Calculated properties

- Y2MoO6 (space group C2/c): r2SCAN+U ΔHf -3.18 eV/atom
- LaNiN₃ (space group C2/m, monoclinic): DFT (r2SCAN) ΔHf -0.59 eV/atom
- MnFe₄As₄ (space group I4/m, tetragonal): DFT (r2SCAN) ΔHf -0.12 eV/atom
- LiSr₄BiTe₃ (space group Pmmn, orthorhombic): DFT (r2SCAN) ΔHf -1.66 eV/atom
- TlAt (space group Cmcm): HSE06+D3 ΔHf -0.55 eV/atom
- Sc₃Zr₅N₈ (space group R-3m, rhombohedral): r2SCAN+rVV10 ΔHf -2.14 eV/atom
- HfNb₂O₆ (space group P4₂/mnm, tetragonal): DFT (r2SCAN) ΔHf -3.05 eV/atom
- gallium ferrite (space group C2/m, monoclinic): hybrid DFT (HSE06) ΔHf -1.84 eV/atom
- La₄Ni₃Ir (space group Imm2, orthorhombic): DFT (r2SCAN) ΔHf -0.41 eV/atom
- Ba₄As₂Se (space group Cc, monoclinic): DFT (r2SCAN) ΔHf -1.67 eV/atom
- hexagonal close-packed iridium: DFT (r2SCAN) ΔHf 0.09 eV/atom
- Li₃Pd (space group Fm-3m, cubic): DFT (r2SCAN) ΔHf -0.26 eV/atom